Simulation summary

Hf2ZrAl (I4/mmm) was studied in r²SCAN, where its shear modulus equals 56 GPa and its Young's modulus equals 143 GPa.
NiAl3V4O16 (P-1, no. 2) was studied in r2SCAN+U, where its shear modulus equals 70 GPa and its Young's modulus equals 174 GPa.
Li2BeSiC2 (I-42d, no. 122) was studied in r²SCAN, where its shear modulus equals 117 GPa and its Young's modulus equals 279 GPa.
Sc2Co3Ga (R-3m, no. 166) was studied in r²SCAN, where its shear modulus equals 61 GPa and its Young's modulus equals 156 GPa.
Within r2SCAN+rVV10, CsK2LiBaMg3F12 (Cmcm) is found to have a shear modulus of 36 GPa and a Young's modulus of 92 GPa.
Within r²SCAN, La3VO7 (P63, no. 173) is found to have a shear modulus of 42 GPa and a Young's modulus of 112 GPa.
Within GGA-PBEsol, BaNiC2 (P4/nmm) is found to have a shear modulus of 23 GPa and a Young's modulus of 62 GPa.
Co3BeSi2 (Cmmm) was studied in r²SCAN, where its shear modulus equals 119 GPa and its Young's modulus equals 306 GPa.